Calculated properties

Formula; Functional; Remark; Reaction threshold energy from thermochemistry at 0 K [eV]
the gas-phase dissociative ionization e⁻ + SnCl(NH2)2 → Sn(NH2)2⁺ + Cl + 2 e⁻; r²SCAN-D4//ωB97X-D3(BJ); not checked against measurements; 10.59
gas-phase ion-pair formation e⁻ + SiMe3(OCH2CF3) → SiMe3⁺ + OCH2CF3⁻ + e⁻; PBE0-D3(BJ)//ωB97X-D3(BJ); not checked against measurements; 8.75